SnPt2S2Te3Se, sheet, +1.2% uniaxial strain along a shortest lattice vector; vdW-DF-cx (remark: doubtful); ionization energy 5.44 eV
PbSb₂Te₄, nanosheet; DFT (PBEsol); ionization energy 5.06 eV
NiIBr, nanosheet, +4% biaxial strain in its plane; DFT (PBE) (remark: doubtful); ionization energy 5.37 eV
TiBr2, sheet, on the lattice of ZrBr2; DFT (r2SCAN); ionization energy 4.62 eV
WMoSe4, sheet, on the lattice of WMoS4; DFT (PBEsol); ionization energy 5.10 eV
InS, nanosheet, on the lattice of InSe; r²SCAN+D4; ionization energy 6.37 eV
In₅GaSe₆, nanosheet; HSE06@PBE (remark: doubtful); ionization energy 6.27 eV
MoS₂, nanosheet, +0.8% uniaxial strain in its plane, at right angles to a shortest lattice vector; DFT (LDA); ionization energy 6.11 eV
ordered SnS₀.₅Se₀.₅, nanosheet, +1.2% uniaxial strain along a shortest lattice vector; SCAN (remark: doubtful); ionization energy 4.54 eV
HfSeTe, nanosheet; hybrid DFT (HSE06) (remark: doubtful); ionization energy 5.05 eV
MnBi₂Te₄, nanosheet, +3% biaxial strain in its plane; RPBE; ionization energy 4.92 eV
As₄Se₄BrClI₂, nanosheet, +1.5% uniaxial strain along a shortest lattice vector; DFT (PBE); ionization energy 5.34 eV